Computed values

[r2SCAN meta-GGA] glassy InGaZnO₄, O atom (bonded to 1 In, 1 Ga and 2 Zn; 3.04 Å from the defect) at an O vacancy holding one H (charge +1; as H on metal; the missing O was bonded to 2 Ga and 1 Zn; nearest metals Ga at 1.9 Å, Zn at 2.4 Å, Ga at 2.9 Å, Ga at 3.0 Å and In at 3.5 Å) (remark: not checked against measurements; a learned potential made the glass; without the cell's charged background, about 0.2 eV higher per unit of positive charge; with the core hole its sign may differ): initial-state O 1s binding energy relative to the average for oxygen in the defect-free film = -0.26 eV, initial-state oxygen 1s core-electron binding energy minus that of the same atom without the defect = -0.07 eV